Simulation summary

At the r2SCAN+rVV10 on r2SCAN geometries level, one impact of a neutral 25 eV Xe atom on bare Mo(110) surface (at normal incidence, lateral offsets 0.87 Å from Mo at the top and 0.84 Å from Mo 2.1 Å down from the top, surface at 0 K, at F_max on the projectile) (remark: not checked against measurements; one trajectory, not a mean) shows a system potential energy measured from that of the unperturbed target and the free projectile of 10.00 eV.

At the RPBE level, Fe adatom at a close-packed W(110) step (remark: the same calculation in r2SCAN+rVV10 missed its lab check on metal adatoms) shows an E_ads at the step foot (vs. free atom, negative = bound) of -4.415 eV.

According to GGA-PBEsol, the band of the rock of CH3 bonded to N (the 3rd highest in wavenumber of 3 such; 6 modes per cell) at the reacting site after the step Si-H* + Hf(NMe2)4 → Si-Hf(NMe2)3* + HNMe2 on hydrogen-covered (100) face of Si0.5Ge0.5 (2×1 phase, one H bound to each dimer atom) (computational cell 1.2 nm² in area) (remark: not checked against measurements; one random arrangement of the alloy; the product may have lower forms) has an IR intensity per cell with the field normal to the surface of 0.6 km/mol.

At the HSE level, O interstitial near the amorphous Al2O3/amorphous In3GaZn2O8 interface (located 2.6 Å inside the amorphous In3GaZn2O8 layer from interface 2, coordinated by 1 O + 1 Zn at charge +1 and by 1 Ga + 1 In + 1 Zn at charge -2) (remark: one site in one model) shows a total spin magnetisation in charge state 0 of 0.00 Bohr magnetons, a length of the shortest bond formed by the O atom, with O, in the 0 charge state of 1.440 Å and a net atomic charge on the O atom from IAO population analysis, charge state 0 of -0.53 e.

According to RPBE//rev-vdW-DF2, the reaction iPr-amd* → CH3CH(CH3)NC(CH3)N* + CH3CHCH3* on Al/Cu-terminated θ-CuAl2(101) (iPr-amd: N,N'-diisopropylacetamidinate) has an E_TS − E_IS, with the adsorbed reactant as initial state of 1.50 eV.

According to RPBE//rev-vdW-DF2, the reaction CH3CH2I* → CH2CH2I* + H* on Ru(0001) precovered with 4.9 C2H5 per nm² (1.02 nm² cell) (remark: not checked against measurements; an adsorbed state may be short-lived; the layer has a lower arrangement that the search missed; the search may have missed a lower arrangement of the layer) has a reaction energy with each species adsorbed separately of 1.08 eV.

At the HSE06 on r2SCAN geometries level, an O atom (bonded to 4 Zn; 3.39 Å from the defect) at an O vacancy (charge +2; the missing O was bonded to 1 In and 3 Zn; nearest metals Zn at 2.2 Å, Zn at 2.2 Å, In at 2.6 Å, Zn at 2.6 Å and Zn at 3.5 Å) in amorphous In-Zn oxide (In:Zn = 1:3) (remark: such values missed their lab check; a learned potential made the glass) shows a nuclear quadrupole coupling constant C_Q of ¹⁷O of 3.76 MHz.

According to ωB97M-V/SMD//B3LYP-D4, the aqueous cleavage of the Sc-N bond of Sc(OH)2(H2O)-NHSc(OH)2(H2O) (a cluster model of ScN) by HF (3 further explicit waters, etchant at 1 mol/L, a path on which the metal first binds the new group) (remark: this method missed its lab check; the metal has fewer neighbors than in many solids, so may react far more easily than its film; the metal may hold too few waters; ωB97M-V's barriers on metals are below measured ones; forms with a further bridge, which can be much lower, were left out) has a ΔG‡ at 25 °C (maximum rise in G from the reactants or any prior minimum) of 57.9 kJ mol⁻¹ and a log10 of the pseudo-first-order Eyring rate constant per bond in s⁻¹ at 25 °C and 1 mol/L etchant of 2.7.

At the HSE06 on r2SCAN geometries level, an O atom (bonded to 2 In and 2 Ga; 2.83 Å from the defect) at interstitial H (charge -1; as H on metal; nearest metals Ga at 1.7 Å, In at 2.3 Å, Ga at 2.9 Å, Ga at 3.2 Å and In at 3.3 Å) in a-In-Ga-O (cation ratio In:Ga = 3:1) (remark: such values missed their lab check; a learned potential made the glass; usually not the lowest form at this charge) shows a nuclear quadrupole coupling constant C_Q of ¹⁷O of 4.13 MHz.

According to ωB97M-V//ωB97X-D3(BJ), the product complex of the gas-phase ligand exchange InCl3 + SiF4 → InCl2F + SiClF3 (singlet) (remark: not checked against measurements) has an enthalpy at 298 K with respect to the infinitely separated reactants of 74.8 kJ mol⁻¹.

At the RPBE//r2SCAN+rVV10 level, the reaction O-SiH(OH)2* + H2O → O-Si(OH)3* + H2 (co-reactant's ligand exchange; following O-H* + SiH(NMe2)3 → O-SiH(NMe2)2* + HNMe2 and then O-SiH(NMe2)2* + H2O → O-SiH(NMe2)(OH)* + HNMe2 and then O-SiH(NMe2)(OH)* + H2O → O-SiH(OH)2* + HNMe2; the grafted Si is bonded to one O of the surface) on α-cristobalite SiO2(101) with 4.9 single silanols per nm² (1.63 nm² cell) (remark: r2SCAN+rVV10 missed its lab check on barriers; a higher saddle may lie on the way) shows an E_a (from the adsorbed state) of 1.80 eV, a ΔE‡ relative to separated reactants of 1.40 eV and a ΔE‡_rev (adsorbed products → TS) of 2.09 eV.

According to DD-PBE0 on HSE06 geometries, a defect pair of a Sc-on-Al substitution and a Hf-on-Al substitution in wurtzite AlN (charge -1, spin 1, about Cs symmetry, nucleus: N with 3 Al at 1.86 to 1.87 Å, 1 Sc at 2.13 Å and 1 Hf at 2.79 Å, 2.79 Å from the atom with the most spin) has an a_iso(¹⁴N) of 1.46 MHz, a nitrogen-14 anisotropic hyperfine parameter (A∥ − a)/2 of -0.62 MHz, a C_Q(¹⁴N) of -1.19 MHz and a local spin population from Voronoi analysis of 0.074 electrons.